{"formula": "second transition state in the aqueous cleavage of the As-O bond of As(OH)2-OAs(OH)2 (a cluster model of the native oxide of a III-V compound of As) by F⁻", "case": "3 further explicit waters, etchant at 1 mol/L, associative path; at this point: As-O breaks", "xc": "ωB97M-V/SMD//B3LYP-D4", "As-O Wiberg bond order (bond to the leaving group)": 0.03, "intrinsic atomic orbital charge on the central As [e]": 1.42, "intrinsic atomic orbital charge on the leaving O [e]": -1.00}
{"formula": "first transition state in the aqueous cleavage of the As-O bond of As(OH)2-OAs(OH)2 (a cluster model of the native oxide of a III-V compound of As) by OH⁻", "case": "3 further explicit waters, etchant at 1 mol/L, associative path; at this point: As-O forms", "xc": "ωB97M-V/SMD//B3LYP-D4", "As-O Wiberg bond order (bond to the leaving group)": 0.72, "intrinsic atomic orbital charge on the central As [e]": 1.32, "intrinsic atomic orbital charge on the leaving O [e]": -0.92, "As-O Wiberg bond order (forming bond)": 0.17}
{"formula": "first transition state in the aqueous cleavage of the As-O bond of As(OH)2-OAs(OH)2 (a cluster model of the native oxide of a III-V compound of As) by F⁻", "case": "3 further explicit waters, etchant at 1 mol/L, associative path; at this point: As-F forms", "xc": "ωB97M-V/SMD//B3LYP-D4", "remark": "the vibrations don't confirm a saddle", "As-O Wiberg bond order (bond to the leaving group)": 0.71, "intrinsic atomic orbital charge on the central As [e]": 1.33, "intrinsic atomic orbital charge on the leaving O [e]": -0.90, "As-F Wiberg bond order (forming bond)": 0.13}